crystal & space group & case & method & remark & smallest-magnitude principal Os-189 HFCC [MHz] & principal value of A(¹⁸⁹Os) of intermediate magnitude [MHz] & principal ¹⁸⁹Os hyperfine coupling constant of largest magnitude [MHz] \\
\hline
wurtzite AlN & P6$_{3}$mc & osmium dopant on an aluminum site, charge -2, spin 3/2, about C3v symmetry, nucleus: Os with 4 N at 2.10 to 2.21 Å, part of the defect and with the most spin & HSE06 hybrid DFT & transition-metal guests' couplings missed their lab check; much of the isotropic part may be the PAW potential's error; the PAW potential made test molecules' isotropic parts too large; the orbital term is left out, and may be large; the isotropic part lacks core polarization; in a test radical the isotropic part was over 25% off the all-electron value & 4.39 & -26.0 & -26.0 \\